Relaxed structures from a DFT study of N on O's site near the interface of amorphous SiO2 on amorphous InGaZnO4

They can include metastable forms and reference structures, such as a clean host or a free molecule. Learned potentials proposed many of the starting structures, and made any amorphous part.

A periodic cell (Ga40In40NO299Si70Zn40, charge +1), relaxed in HSE06:
490
Lattice="11 11 0 -11 11 0 0 0 26.3236" pbc="T T T"
O -4.127 4.561 0.003
O -6.237 10.325 0.004
O 4.755 10.32 0.034
Si -1.691 10.092 0.087
Si 9.322 10.088 0.077
O -3.38 9.976 0.182
O 7.631 9.974 0.175
O -1.243 11.561 0.401
O 9.766 11.561 0.383
O -4.284 12.899 0.42
O 6.712 12.906 0.414
O 1.558 7.501 0.521
O 1.565 18.5 0.529
Zn 0.439 5.814 0.577
Zn -2.16 13.159 0.591
Zn 8.841 13.154 0.563
O -6.352 14.766 0.558
O 4.644 14.777 0.564
Zn 0.449 16.812 0.561
O 2.159 2.503 0.72
Ga -4.732 11.162 0.725
Ga 6.278 11.163 0.712
O 2.165 13.517 0.707
O -8.852 10.451 0.825
O 2.122 10.46 0.806
In -5.603 5.814 0.921
In 5.407 5.802 0.913
O -1.466 6.06 0.995
O -1.453 17.055 0.978
O -4.345 7.465 1.114
O 6.665 7.457 1.113
O -1.003 9.06 1.161
O -0.984 20.064 1.154
In -2.379 7.616 1.869
Ga 0.922 8.748 1.893
In -2.354 18.613 1.855
Ga 0.932 19.74 1.917
Zn 3.012 3.869 1.96
Zn 2.995 14.89 1.962
O -1.94 3.213 2.159
O 1.053 4.741 2.184
In -9.091 12.012 2.201
In 1.895 12.032 2.179
O -1.958 14.237 2.175
O 1.049 15.751 2.18
O -4.976 10.782 2.483
O 6.053 10.797 2.478
O 4.318 5.414 2.664
Zn -6.406 9.4 2.749
Zn 4.611 9.409 2.705
O 4.312 16.428 2.678
Ga -0.311 3.614 2.849
O 2.722 8.489 2.827
O -8.297 8.478 2.865
Ga -0.325 14.638 2.852
O -0.028 7.521 3.091
O -10.257 10.276 3.134
O 0.738 10.278 3.11
O -0.04 18.511 3.095
O -5.025 13.836 3.185
O 5.994 13.852 3.201
O 0.455 2.025 3.332
O 3.508 10.963 3.326
O 0.437 13.036 3.293
O -7.503 10.942 3.386
O -7.861 13.522 3.421
Zn 7.856 13.5 3.441
O 3.131 13.554 3.425
Zn -3.155 13.529 3.474
O 8.166 8.574 3.619
Zn 3.666 7 3.706
O -2.85 8.566 3.651
Zn -3.605 10.321 3.846
Ga -5.452 15.508 3.794
Ga 5.534 15.521 3.801
Zn 3.655 18.005 3.765
O -4.008 5.633 3.93
Zn 0.791 5.919 3.862
Zn 7.413 10.319 3.852
O -3.977 16.6 3.883
Zn 0.805 16.927 3.869
In -5.983 12.219 4.037
In 5.037 12.209 4.01
Ga 2.239 9.876 4.128
Ga -8.779 9.862 4.186
O -2.458 11.854 4.227
O -5.878 8.235 4.295
O 5.136 8.223 4.253
O 8.541 11.865 4.25
O -0.684 4.563 4.456
O -0.659 15.567 4.483
In -0.377 11.649 4.623
In -0.371 0.631 4.653
Zn 6.842 7.4 4.742
In -1.065 8.204 4.766
In -1.073 19.172 4.784
O 2.405 6.202 4.926
Zn -4.174 7.422 4.855
O 2.392 17.169 4.953
Ga -8.479 13.22 5.144
Ga 2.558 13.232 5.151
O -4.836 10.915 5.283
O 6.154 10.885 5.271
In -2.609 4.962 5.362
O -9.281 11.573 5.436
O 1.723 11.595 5.365
O -6.241 15.624 5.447
In -2.617 15.969 5.398
O 4.746 15.592 5.465
O -3.711 14.18 5.564
O 7.283 14.189 5.613
O -8.388 9.038 5.745
O 2.605 9.06 5.697
O -0.491 9.885 5.724
O -0.519 20.864 5.721
O -2.423 6.975 5.836
O -2.476 17.992 5.811
O -6.796 12.882 5.933
O 4.248 12.877 5.896
Zn -5.956 9.348 5.996
Zn 5.067 9.303 5.964
O 1.794 3.622 6.088
O 0.15 7.054 6.096
O 0.158 18.058 6.144
O 1.864 14.581 6.234
O -0.904 1.893 6.296
Zn -0.147 3.69 6.262
Ga 3.111 4.977 6.279
In -3.085 12.283 6.333
O -0.894 12.907 6.274
Zn -0.125 14.697 6.273
Ga 3.134 15.998 6.29
Ga 1.876 7.53 6.391
In 7.931 12.275 6.367
Ga 1.872 18.548 6.533
Ga 5.646 14.544 6.745
Ga -5.411 14.555 6.769
O -4.775 7.996 6.982
O 6.17 7.953 7.033
In 1.946 10.545 7.206
O -1.56 4.804 7.277
In -8.981 10.528 7.294
O -1.533 15.825 7.291
O 2.864 6.402 7.447
Ga -1.05 6.663 7.476
O 8.139 10.537 7.493
O -2.862 10.586 7.51
O 2.972 17.393 7.459
Zn -0.984 9.88 7.607
O 4.233 10.137 7.556
O -6.768 10.196 7.591
Ga 4.51 11.967 7.624
O -4.882 12.89 7.623
O 6.125 12.852 7.61
O -4.354 15.874 7.65
Ga -0.977 17.654 7.561
Zn -0.984 20.871 7.607
O -4.418 4.927 7.703
Ga -6.496 12.013 7.683
O 3.901 3.972 7.774
Ga -3.49 8.905 7.911
Ga 7.497 8.86 7.898
O 3.992 14.903 7.899
O 1.525 8.724 8.166
O 2.754 12.26 8.164
O 1.589 19.652 8.218
Zn -0.596 1.719 8.304
Zn 5.799 6.518 8.349
O -1.802 8.174 8.256
Zn -0.62 12.718 8.296
O -1.81 19.151 8.281
Zn -5.277 6.653 8.399
O -10.684 11.021 8.438
O 0.293 11.043 8.448
O -8.227 12.308 8.358
O -2.498 13.237 8.418
O 8.501 13.244 8.445
Ga 2.422 14.016 8.476
Ga 2.491 3.109 8.569
Ga -3.023 4.04 8.594
Ga -2.989 15.032 8.597
O 0.602 14.277 8.746
O 0.639 3.298 8.763
O 0.273 6.218 8.808
O 0.371 17.208 8.833
In 2.123 7.103 9.3
Ga -4.122 12.46 9.379
Ga 6.806 12.494 9.403
In 2.322 17.993 9.414
O -6.626 7.659 9.506
O 4.23 7.454 9.552
O -4.139 9.133 9.634
O 6.77 9.156 9.597
In 4.69 9.58 9.613
Ga -0.205 4.685 9.662
In -6.227 9.64 9.749
O -5.915 11.731 9.707
O 5.037 11.695 9.666
Ga -0.149 15.688 9.677
Zn 4.853 15.102 9.801
O -2.033 4.874 9.943
O 6.637 14.313 9.934
O -1.979 15.837 9.949
Zn 0.965 9.726 9.979
O -4.24 14.271 9.994
Zn 0.911 20.619 9.979
O 3.162 13.999 10.262
O -7.773 14.155 10.343
O -4.443 17.365 10.285
O -4.669 6.161 10.431
O 3.534 16.561 10.559
O -8.126 10.127 10.749
O 2.889 10.093 10.71
O 10.278 10.326 10.808
O -3.249 11.705 10.825
O 7.693 11.754 10.837
In -2.607 9.66 10.915
In 8.305 9.723 10.863
O -0.636 10.302 10.902
In -7.905 12.143 10.892
Zn -5.859 14.766 10.893
In 3.244 12.096 11.011
O 1.447 7.961 11.123
O 1.432 19.008 11.127
Ga -3.042 5.843 11.219
Ga 5.035 6.907 11.159
Ga -2.948 16.836 11.209
O 0.637 4.998 11.293
Ga -6.19 6.736 11.316
O 0.611 15.97 11.339
O -1.183 2.537 11.439
O -1.099 13.483 11.461
Zn 2.447 15.275 11.533
Zn 2.461 4.422 11.613
O -1.98 7.268 11.68
O -1.912 18.239 11.721
Ga -0.436 0.88 11.787
N 4.265 5.318 11.827
In -3.108 13.621 11.785
In 7.788 13.696 11.804
O 1.274 1.535 11.933
Ga -0.329 11.853 11.881
O 1.369 12.535 12.02
O -6.228 8.478 12.068
O 4.826 8.507 12.082
O -5.199 13.48 12.335
In 0.14 6.9 12.354
O 5.779 13.476 12.365
In 0.195 17.893 12.378
O -3.429 15.612 12.528
Zn -0.262 3.796 12.636
O -3.39 4.655 12.58
Zn -0.291 14.818 12.641
In -8.279 8.936 12.736
In 2.752 8.829 12.768
O -3.385 9.457 12.83
O 7.609 9.469 12.793
O -7.362 12.176 12.981
O 3.683 12.089 13.077
O 4.593 16.702 13.077
O 4.506 5.358 13.282
O 2.22 6.778 13.444
O -1.026 11.031 13.447
O 9.958 11.027 13.38
O 2.229 17.862 13.415
Ga -5.215 9.162 13.529
Si -5.858 12.497 13.497
O 2.488 15.165 13.468
Zn -2.419 18.918 13.533
O 2.257 4.094 13.565
O -0.69 5.456 13.645
Zn -2.461 7.875 13.557
Ga 5.811 9.213 13.56
O -5.048 11.099 13.596
Si 5.181 12.528 13.559
O -0.57 8.358 13.72
O 5.995 11.125 13.718
Zn 7.964 11.201 13.719
O -0.723 16.471 13.66
O -0.516 19.39 13.724
O 1.409 10.064 13.75
O -9.589 10.207 13.783
Zn -3.06 11.175 13.76
In 5.988 15.222 13.894
Si 3.154 16.618 13.912
In -9.128 12.856 13.981
In 1.996 13.04 14.009
O -2.746 13.102 13.997
O 8.248 13.095 13.994
Si 2.977 5.476 14.051
In -4.754 15.06 14.095
O -0.12 2.602 14.155
Si -0.123 9.845 14.166
O -0.082 13.663 14.171
Si -0.128 20.896 14.154
O -4.307 7.758 14.441
O 6.722 7.778 14.422
O -6.892 9.217 14.512
O 4.125 9.185 14.524
O -5.773 13.438 14.78
O 5.134 13.547 14.78
Si -1.517 2.522 14.974
Si -1.482 13.526 14.972
Si -1.181 5.422 15.185
Si -1.204 16.431 15.198
O -2.289 6.615 15.391
O -2.299 17.628 15.43
O -1.865 4.006 15.524
O -4.597 5.288 15.527
O -1.913 15.006 15.503
O 3.46 16.622 15.497
O 3.379 5.599 15.589
Si -3.935 6.705 15.637
O -4.626 16.348 15.578
O -0.598 10.004 15.725
Si -3.938 17.762 15.653
O -0.624 21.045 15.702
O -8.803 12.907 15.936
O 2.136 12.961 15.976
O 0.091 5.644 16.143
Si 4.081 9.648 16.097
Si -6.895 9.656 16.089
O 0.069 16.63 16.144
O -1.298 1.537 16.229
O -1.262 12.526 16.209
O 5.4 10.55 16.31
O -5.593 10.597 16.264
O 2.769 10.469 16.517
O 7.907 10.74 16.505
O -3.083 10.764 16.455
O -8.218 10.432 16.565
Si -1.475 10.987 16.658
Si 9.507 10.999 16.672
Si 3.627 16.101 17.028
Si 3.6 5.076 17.11
O -4.254 7.345 17.08
O 6.692 7.415 17.075
O -6.672 8.411 17.071
O 4.24 8.398 17.092
Si 2.491 11.954 17.15
O -6.594 14.698 17.101
O 4.399 14.708 17.082
Si -4.467 11.169 17.247
Si -8.494 11.935 17.15
Si 6.522 11.162 17.273
O -4.671 12.765 17.43
O 6.314 12.759 17.411
O 2.128 15.963 17.645
Si 0.605 16.493 17.649
O 2.104 4.925 17.726
Si 0.587 5.49 17.663
Si -5.659 7.456 17.882
Si 5.291 7.476 17.897
O 4.504 6.076 18.008
O -7.192 12.367 18.032
O 3.799 12.38 18.02
Si -6.029 13.483 17.982
Si 4.965 13.497 17.957
O 4.513 17.081 17.968
O -1.073 10.748 18.189
O 9.949 10.742 18.19
O -9.718 11.911 18.201
O 1.28 11.881 18.213
O 0.555 6.984 18.288
O 0.555 17.986 18.276
O -0.418 4.532 18.494
O -0.378 15.523 18.495
O -4.512 10.495 18.713
O 6.472 10.523 18.755
Si -0.054 0.692 19.048
Si -0.064 11.686 19.052
O -0.896 2.051 19.283
O -5.216 8.047 19.33
O 5.748 8.067 19.338
O -0.891 13.053 19.279
O 5.345 14.059 19.432
O -5.655 14.055 19.453
O 2.587 8.097 19.602
O 2.595 19.096 19.582
Si 1.143 7.375 19.727
Si 1.15 18.375 19.712
Si -0.656 3.56 19.764
Si -0.641 14.559 19.765
Si -5.114 9.577 19.892
Si 5.866 9.592 19.917
O -6.646 9.929 20.297
O 4.336 9.941 20.33
O 3.122 4.008 20.462
O 0.158 8.392 20.502
O -10.693 11.023 20.46
O 0.286 11.019 20.468
O 3.124 14.998 20.46
O 0.17 19.392 20.493
O 1.336 6.025 20.577
O 1.344 17.019 20.554
O 0.654 3.518 20.694
O -1.896 4.082 20.683
O 0.659 14.511 20.707
Si -6.301 14.828 20.698
Si 4.704 14.825 20.682
O -1.888 15.083 20.677
Si -7.663 8.804 20.841
O 5.278 5.331 20.886
Si 3.326 8.806 20.863
O 5.277 16.33 20.873
Si 1.771 4.576 21.107
Si 1.777 15.576 21.103
O -4.27 9.774 21.242
Si 0.612 9.711 21.338
O 6.717 9.767 21.266
Si 0.625 20.712 21.328
O -6.948 7.636 21.716
O 4.045 7.635 21.734
O -8.804 9.562 21.697
O 2.181 9.56 21.715
O -6.052 13.986 22.049
O 4.963 13.985 22.035
Si -5.982 6.39 22.063
Si 5.014 6.39 22.077
Si -2.183 3.96 22.269
Si -2.185 14.954 22.261
O -4.526 6.954 22.419
O 6.47 6.958 22.433
O -3.47 14.026 22.523
O 7.539 14.026 22.538
O 1.914 4.729 22.701
O -0.165 9.803 22.727
O 1.913 15.745 22.695
O -0.16 20.8 22.714
O -2.104 8.035 22.834
Si -4.235 10.357 22.769
Si 6.764 10.361 22.786
O -2.1 19.031 22.827
O -4.918 11.818 22.874
O 6.087 11.824 22.894
O -0.846 3.429 23
O -2.463 5.41 22.984
Si -4.89 13.413 23.003
Si 6.113 13.421 23.007
O -0.857 14.415 23
O -2.464 16.405 22.976
O -2.655 10.603 23.074
O 8.348 10.597 23.079
Si -3.145 6.874 23.206
Si -3.141 17.87 23.204
O 4.367 5.56 23.336
O 4.368 16.567 23.326
Si -1.567 9.467 23.401
Si 9.44 9.461 23.394
O -4.884 9.353 23.828
O 6.111 9.363 23.85
Si 2.918 5.062 23.903
Si 2.921 16.069 23.896
O -5.211 13.869 24.526
O 5.783 13.888 24.526
Si -0.442 3.464 24.569
Si -0.439 14.45 24.566
O 2.371 6.347 24.741
O 2.372 17.347 24.745
O 0.722 2.378 24.829
O 2.961 3.699 24.79
O -3.416 6.91 24.814
O 0.733 13.369 24.814
O 2.968 14.7 24.775
O -3.404 17.906 24.814
O -1.326 9.414 24.987
O -1.313 20.405 24.979
O -8.174 9.094 25.077
O 2.836 9.091 25.079
O -8.038 11.927 25.107
O 2.979 11.929 25.106
O -0.118 4.953 25.166
O -0.112 15.942 25.154
O -1.876 3.202 25.316
O -1.866 14.187 25.327
Si 2.233 2.373 25.425
Si 2.243 13.375 25.413
In -2.304 5.281 25.647
In 6.205 8.443 25.628
In -4.805 8.455 25.622
In -2.297 16.268 25.639
Si 2.76 7.585 25.713
Si 2.758 18.588 25.714
Si -7.842 10.489 25.883
Si 3.157 10.489 25.884
Si -5.048 14.213 26.093
Si 5.947 14.225 26.095
O -6.688 7.297 26.189
O 4.313 7.29 26.193
O -4.123 15.552 26.313

A periodic cell (Ga40In40NO299Si70Zn40, net moment 1 μB), relaxed in HSE06:
490
Lattice="11 11 0 -11 11 0 0 0 26.3236" pbc="T T T"
O -4.122 4.567 0
O 4.753 10.325 0.025
Si -1.691 10.091 0.088
Si 9.315 10.08 0.08
O -3.379 9.98 0.177
O 7.623 9.973 0.161
O -1.246 11.562 0.398
O 9.756 11.555 0.371
O -4.281 12.904 0.412
O 6.714 12.91 0.399
O 1.554 7.501 0.512
O 1.563 18.508 0.531
Zn -2.155 2.154 0.57
Zn 0.442 5.811 0.587
Zn -2.158 13.162 0.598
O -6.35 14.765 0.558
O 4.648 14.783 0.559
Zn 0.443 16.819 0.583
O 2.168 2.508 0.723
Ga -4.727 11.168 0.728
Ga 6.279 11.169 0.7
O 2.181 13.521 0.713
O -8.832 10.464 0.827
O 2.121 10.468 0.799
In -5.599 5.818 0.921
In 5.399 5.804 0.914
O -1.464 6.059 0.992
O -1.463 17.06 0.99
O -4.335 7.465 1.111
O 6.659 7.457 1.109
O -1.005 9.059 1.162
O -1.003 20.061 1.169
In -2.37 7.608 1.885
Ga 0.925 8.736 1.903
In -2.372 18.609 1.877
Ga 0.938 19.729 1.933
Zn 3.008 3.874 1.977
Zn 2.998 14.896 1.979
O -1.94 3.212 2.162
O 1.058 4.74 2.187
In -9.072 12.015 2.208
In 1.903 12.03 2.18
O -1.956 14.239 2.182
O 1.051 15.749 2.186
O -4.96 10.781 2.485
O 6.059 10.806 2.462
O 4.322 5.411 2.668
Zn 4.617 9.412 2.687
O 4.321 16.43 2.677
Ga -0.308 3.613 2.847
O 2.713 8.487 2.817
Zn -6.387 9.398 2.765
O -8.284 8.476 2.866
Ga -0.315 14.628 2.857
O -0.032 7.502 3.081
O -10.245 10.269 3.131
O 0.741 10.267 3.119
O -0.032 18.5 3.096
O -5.013 13.833 3.188
O 5.997 13.865 3.181
O 0.456 2.018 3.318
O 3.514 10.964 3.312
O 0.435 13.019 3.28
O -7.485 10.938 3.394
O -7.854 13.514 3.426
O 3.125 13.554 3.44
Zn -3.145 13.516 3.483
Zn 7.86 13.509 3.462
O 8.162 8.563 3.648
Zn 3.668 7.009 3.717
O -2.834 8.557 3.664
Zn -3.584 10.313 3.848
Zn 7.418 10.319 3.833
Ga -5.44 15.509 3.793
Ga 5.547 15.529 3.801
Zn 3.667 18.006 3.773
O -3.997 5.64 3.943
Zn 0.799 5.915 3.891
O -3.982 16.621 3.907
Zn 0.805 16.919 3.901
In 5.035 12.227 3.995
Ga 2.251 9.876 4.128
In -5.965 12.215 4.054
O 5.136 8.238 4.213
Ga -8.767 9.861 4.19
O -2.444 11.851 4.233
O 8.558 11.856 4.234
O -5.862 8.23 4.303
O -0.683 4.56 4.449
O -0.644 15.544 4.491
In -0.36 0.628 4.649
In -0.358 11.634 4.627
Zn 6.835 7.412 4.822
In -1.032 8.188 4.775
In -1.056 19.174 4.785
O 2.419 6.184 4.927
Zn -4.152 7.422 4.879
O 2.414 17.147 4.944
O 6.165 10.915 5.239
Ga -8.463 13.209 5.157
Ga 2.563 13.216 5.173
O -4.812 10.902 5.285
In -2.606 4.955 5.381
O -9.274 11.565 5.434
O 1.74 11.571 5.377
O -6.235 15.584 5.443
In -2.601 15.95 5.379
O 4.757 15.589 5.463
O -3.699 14.172 5.573
O 7.299 14.17 5.583
O -8.386 9.029 5.742
O 2.638 9.053 5.685
O -0.533 9.884 5.732
O -0.511 20.863 5.721
O -2.378 6.963 5.84
O -2.413 17.958 5.826
Zn 5.064 9.354 5.921
O -6.788 12.86 5.944
O 4.261 12.887 5.897
Zn -5.935 9.343 6.005
O 1.789 3.624 6.061
O 0.224 7.053 6.096
O 0.186 18.034 6.116
Zn -0.144 3.676 6.242
O -0.892 1.879 6.298
Ga 3.118 4.953 6.256
In -3.059 12.27 6.345
O -0.861 12.877 6.276
O 1.87 14.571 6.253
Zn -0.126 14.678 6.308
Ga 3.143 15.99 6.291
In 7.937 12.25 6.351
Ga 1.952 7.535 6.468
Ga 1.88 18.547 6.545
Ga 5.647 14.528 6.736
Ga -5.405 14.529 6.776
O 6.207 7.958 6.869
O -4.751 7.976 6.98
In 2.008 10.502 7.234
O -1.525 4.785 7.267
In -8.974 10.522 7.299
O -1.553 15.793 7.285
O 3.163 6.451 7.386
Ga -0.986 6.648 7.47
O 4.259 10.149 7.54
O 8.109 10.507 7.475
O 2.981 17.385 7.458
Ga -0.994 17.633 7.512
Zn -0.993 9.877 7.618
O -6.769 10.173 7.584
O -2.888 10.585 7.581
Ga 4.519 11.971 7.642
O 6.142 12.847 7.588
O -4.869 12.87 7.616
Zn -1.002 20.877 7.604
O -4.395 4.915 7.667
Ga -6.479 11.987 7.721
O -4.447 15.901 7.689
O 3.884 3.944 7.779
Ga 7.499 8.794 7.878
Ga -3.47 8.868 7.94
O 4.003 14.902 7.908
Zn 5.327 6.536 8.009
O -1.768 8.153 8.247
O 1.63 8.627 8.155
O 2.756 12.27 8.159
O -1.787 19.139 8.243
O 1.594 19.641 8.215
Zn -0.571 1.726 8.316
Zn -0.587 12.678 8.303
Zn -5.289 6.628 8.395
O -10.686 11.009 8.433
O 0.336 10.985 8.442
O -8.216 12.293 8.377
O -2.467 13.217 8.375
O 8.516 13.232 8.436
Ga 2.412 14.025 8.472
Ga 2.52 3.09 8.643
Ga -3.021 4.026 8.588
Ga -3.04 15.02 8.595
O 0.365 6.182 8.74
O 0.582 14.271 8.75
O 0.672 3.279 8.838
O 0.354 17.176 8.795
Ga -4.044 12.374 9.35
In 2.254 7.04 9.38
Ga 6.832 12.468 9.367
In 2.292 17.965 9.412
O -6.641 7.626 9.503
O 4.48 7.562 9.466
Ga -0.206 4.718 9.648
O 6.858 9.061 9.599
O 5.055 11.688 9.642
O -4.134 9.038 9.66
In 4.776 9.578 9.661
O -5.876 11.67 9.683
Ga -0.229 15.688 9.659
In -6.217 9.597 9.758
Zn 4.845 15.087 9.83
O -2.05 4.916 9.899
O 6.637 14.286 9.914
O -2.064 15.904 9.919
Zn 0.943 9.684 9.999
O -4.162 14.163 9.971
Zn 0.912 20.618 9.976
O 3.146 13.998 10.262
O -4.724 6.078 10.433
O -7.651 14.103 10.393
O 3.475 16.55 10.576
O 2.907 10.097 10.698
Zn -5.806 14.844 10.675
N 3.136 5.816 10.83
O -8.126 10.105 10.761
O 10.3 10.33 10.833
O -3.265 11.62 10.841
O 7.66 11.705 10.816
O -4.873 16.697 10.774
In 8.335 9.691 10.877
O -0.684 10.318 10.855
In -2.611 9.573 10.968
In -7.853 12.109 10.96
In 3.206 12.091 10.998
O 1.382 18.984 11.106
Ga -3.068 5.832 11.206
O 1.338 8.073 11.151
Ga -6.225 6.706 11.322
Ga 4.73 6.743 11.329
O 0.528 15.952 11.327
Ga -3.088 16.698 11.304
O -1.252 2.486 11.431
O 0.432 4.965 11.359
O -1.171 13.463 11.442
Zn 2.363 15.255 11.522
Zn 2.275 4.269 11.591
O -2.055 7.291 11.681
O -2.074 18.165 11.71
Ga -0.41 0.89 11.815
In 7.726 13.636 11.788
O 1.289 1.602 11.929
Ga -0.38 11.846 11.859
In -3.183 13.506 11.861
O 1.326 12.52 11.989
O -6.24 8.459 12.062
O 4.762 8.47 12.081
O -5.3 13.535 12.262
In 0.128 17.877 12.347
In 0.16 6.894 12.386
O 5.728 13.479 12.355
Zn -0.538 3.843 12.632
O -3.374 4.614 12.563
Zn -0.438 14.822 12.631
In -8.302 8.892 12.727
In 2.703 8.882 12.743
O -3.268 15.475 12.682
O 7.578 9.466 12.793
O -3.411 9.448 12.892
O -7.397 12.182 13.044
O 3.64 12.096 13.072
O 4.581 16.68 13.076
O 4.59 5.616 13.187
O 2.215 6.824 13.412
O -1.046 11.005 13.429
O 9.947 11.04 13.391
O 2.209 17.837 13.384
O 2.413 4.143 13.524
Ga -5.236 9.174 13.525
Ga 5.769 9.183 13.542
Si -5.877 12.56 13.481
O 2.468 15.144 13.455
Zn -2.491 18.881 13.524
Zn -2.481 7.846 13.591
O -5.072 11.15 13.563
Si 5.142 12.519 13.553
O -0.779 5.505 13.682
O -0.593 8.353 13.735
O -9.624 10.12 13.748
O 5.958 11.116 13.683
Zn 7.933 11.187 13.725
O -0.717 16.48 13.678
O -0.598 19.379 13.661
O 1.39 10.093 13.79
Zn -3.082 11.134 13.844
Si 3.127 5.575 13.948
In 5.986 15.207 13.892
Si 3.13 16.594 13.895
In 1.889 2.055 13.982
O -2.749 13.024 14.046
In 1.932 13.024 13.988
O 8.227 13.085 14.011
In -4.939 15.253 13.983
O -0.151 2.668 14.132
O -0.12 13.655 14.149
Si -0.161 20.864 14.126
Si -0.145 9.844 14.171
O -4.353 7.731 14.438
O 6.699 7.782 14.452
O -6.899 9.223 14.503
O 4.104 9.2 14.531
O -5.779 13.536 14.732
O 5.138 13.531 14.781
Si -1.53 2.524 14.979
Si -1.501 13.514 14.988
Si -1.231 5.433 15.228
Si -1.219 16.428 15.209
O -2.306 17.63 15.441
O -4.624 5.271 15.534
O 3.385 5.642 15.543
O -2.337 6.621 15.458
O -1.895 14.996 15.529
O 3.424 16.616 15.485
O -1.893 4 15.556
Si -3.988 6.701 15.649
O -4.608 16.338 15.615
O -0.624 10.001 15.731
Si -3.944 17.76 15.678
O -0.653 20.999 15.682
O -8.868 12.977 15.951
O 2.13 12.969 15.959
Si -6.915 9.69 16.069
Si 4.077 9.669 16.096
O -1.264 1.517 16.207
O 0.056 5.659 16.159
O -5.593 10.606 16.246
O -1.238 12.53 16.237
O 0.053 16.65 16.156
O 5.389 10.585 16.301
O -8.23 10.494 16.511
O 2.763 10.482 16.532
O -3.089 10.779 16.461
O 7.902 10.758 16.502
Si -1.477 10.994 16.669
Si 9.51 10.982 16.65
Si 3.597 16.105 17.016
Si 3.601 5.115 17.054
O -4.325 7.358 17.079
O 6.702 7.432 17.099
O 4.253 8.434 17.108
O -6.729 8.459 17.08
Si -8.513 11.981 17.13
Si 2.481 11.973 17.14
O -6.604 14.729 17.071
O 4.402 14.731 17.078
Si -4.481 11.189 17.238
Si 6.516 11.178 17.267
O -4.681 12.784 17.409
O 6.313 12.774 17.419
O 2.105 15.939 17.643
O 2.11 4.955 17.692
Si 0.59 5.501 17.66
Si 0.591 16.495 17.653
Si -5.725 7.486 17.88
Si 5.292 7.492 17.9
Si -6.036 13.519 17.948
O 4.495 6.098 17.988
O -7.2 12.401 18
O 3.786 12.407 18.015
Si 4.96 13.515 17.951
O 4.448 17.113 17.961
O -1.077 10.747 18.202
O 9.958 10.735 18.171
O -9.711 11.914 18.209
O 1.27 11.905 18.208
O 0.549 6.991 18.3
O 0.566 17.987 18.288
O -0.399 4.531 18.501
O -0.395 15.534 18.509
O -4.538 10.517 18.707
O 6.462 10.528 18.748
Si -0.057 0.69 19.036
Si -0.066 11.692 19.053
O -0.899 2.049 19.276
O -5.265 8.073 19.327
O -0.899 13.055 19.294
O 5.74 8.073 19.353
O -5.657 14.079 19.425
O 5.342 14.079 19.427
O 2.586 8.101 19.612
O 2.594 19.114 19.598
Si 1.143 7.376 19.735
Si 1.157 18.378 19.723
Si -0.649 3.556 19.761
Si -0.652 14.564 19.772
Si -5.137 9.601 19.888
Si 5.862 9.602 19.916
O -6.661 9.962 20.317
O 4.334 9.952 20.339
O 3.121 4.003 20.46
O 0.16 8.392 20.516
O -10.708 11.018 20.453
O 0.296 11.022 20.466
O 3.114 14.982 20.47
O 0.169 19.386 20.506
O 1.336 6.022 20.58
O 1.361 17.025 20.565
O 0.657 3.508 20.698
O -1.889 4.079 20.682
O 0.648 14.522 20.716
Si -6.298 14.836 20.679
Si 4.698 14.835 20.678
O -1.896 15.085 20.688
O 5.27 5.343 20.875
Si -7.669 8.827 20.856
Si 3.326 8.813 20.87
O 5.248 16.351 20.863
Si 1.771 4.571 21.106
Si 1.774 15.576 21.111
O -4.277 9.783 21.233
Si 0.614 9.716 21.342
O 6.718 9.785 21.262
Si 0.614 20.716 21.33
O 4.045 7.643 21.743
O -6.947 7.662 21.733
O -8.816 9.577 21.71
O 2.181 9.566 21.724
O -6.034 13.99 22.027
O 4.976 14 22.03
Si -5.989 6.405 22.062
Si 5.013 6.395 22.072
Si -2.175 3.961 22.267
Si -2.184 14.954 22.273
O -4.523 6.951 22.408
O 6.471 6.958 22.427
O -3.46 14.017 22.538
O 7.549 14.025 22.538
O 1.915 4.724 22.7
O -0.168 9.815 22.729
O 1.911 15.747 22.703
O -0.173 20.811 22.715
O -2.104 8.039 22.829
Si -4.239 10.358 22.763
Si 6.756 10.365 22.788
O -2.103 19.032 22.825
O -4.925 11.818 22.876
O 6.085 11.831 22.899
O -0.84 3.432 23.003
O -2.458 5.413 22.977
Si -4.89 13.414 23
Si 6.119 13.43 23.005
O -0.852 14.423 23.011
O -2.468 16.405 22.986
O -2.659 10.604 23.067
O 8.338 10.596 23.096
Si -3.145 6.876 23.2
Si -3.144 17.872 23.205
O 4.369 5.559 23.329
O 4.366 16.579 23.326
Si -1.57 9.471 23.399
Si 9.434 9.46 23.401
O -4.882 9.346 23.82
O 6.095 9.363 23.842
Si 2.919 5.067 23.899
Si 2.921 16.078 23.9
O -5.22 13.873 24.52
O 5.785 13.905 24.519
Si -0.436 3.467 24.573
Si -0.436 14.462 24.578
O 2.371 6.357 24.726
O 2.373 17.358 24.745
O 0.729 2.382 24.832
O 2.964 3.708 24.792
O -3.416 6.911 24.807
O 0.736 13.383 24.828
O 2.972 14.71 24.779
O -3.408 17.913 24.813
O -1.329 9.416 24.985
O -1.312 20.391 24.985
O -8.17 9.102 25.08
O 2.832 9.098 25.074
O -8.028 11.936 25.104
O 2.981 11.937 25.101
O -0.113 4.957 25.167
O -0.113 15.955 25.165
O -1.87 3.204 25.32
O -1.862 14.196 25.338
Si 2.24 2.38 25.43
Si 2.249 13.385 25.42
In -2.301 5.285 25.644
In 6.198 8.446 25.624
In -4.799 8.461 25.624
In -2.3 16.278 25.646
Si 2.755 7.59 25.706
Si 2.759 18.597 25.718
Si -7.831 10.498 25.881
Si 3.155 10.495 25.878
Si -5.05 14.216 26.088
Si 5.95 14.233 26.091
O -6.687 7.304 26.192
O 4.307 7.292 26.187
O -6.224 10.333 26.315
O -4.128 15.559 26.303
